| Formula | Symmetry | Functional | Atomic volume [Å³/atom] |
|---|---|---|---|
| monoclinic Y3Bi5Se12 | No. 8 | r²SCAN+rVV10 | 29.0 |